Simulation summary

At the mBJ level, a lithium atom occupying a silicon lattice site (site 1 of 2) in SiO2 (C2/m, monoclinic) (on 1 of 12 sublattice sites) shows a calculated widest band gap in the vicinity of the Fermi level of 3.396 eV and a calculated occupied-unoccupied gap of 0.684 eV. Measurements on undoped SiO2 (phase not stated) find a band gap of 9.0 eV (300 K).